Computed values

1. Hg3S2Se [Cm]: PET-OMAD-S (machine-learned potential) E_f -0.2 eV atom⁻¹
2. Na2BrCl [P4/mmm]: PBE+D3(BJ) (remark: doubtful: it includes the strain energy of another functional's geometry) E_f -1.9 eV atom⁻¹
3. Ta3PtS8, two-dimensional (2D) nanosheet: WC (remark: doubtful: it includes the strain energy of another functional's geometry) E_f -0.8 eV atom⁻¹
4. rhombohedral InGaAsSb [#160]: PET-MAD-S 1.6 (machine-learned potential) E_f -0.3 eV atom⁻¹
5. 4H-tin(IV) sulfide [#186]: MACE-MPA-0 (machine-learned potential) (remark: doubtful: it includes the strain energy of another functional's geometry) E_f -0.4 eV atom⁻¹; vs measured: SnS2 (P-3m1): formation enthalpy -154 kJ/mol (298 K)
6. PbTaSi2C2Ge2 [P2]: GGA-PBE E_f 0.5 eV atom⁻¹
7. trigonal InY2AlN4 [#156]: GGA-PBEsol E_f -1.1 eV atom⁻¹
8. spinel cobalt(II,III) sulfide: TPSS (remark: doubtful: it includes the strain energy of another functional's geometry) E_f -0.4 eV atom⁻¹; vs measured: formation enthalpy -359.2 kJ/mol (298 K)
9. monoclinic WHf3S5Se3 [#6]: SevenNet-l3i5 (machine-learned potential) (remark: doubtful: it includes the strain energy of another functional's geometry) E_f -1.1 eV atom⁻¹
10. TaWMo [Fmm2]: LDA E_f -0.1 eV atom⁻¹
11. trigonal Na12Zn2SeS7 [#156]: GGA-PBEsol E_f -1.0 eV atom⁻¹
12. monoclinic HfTiZrNbO8 [#3]: LDA E_f -3.5 eV atom⁻¹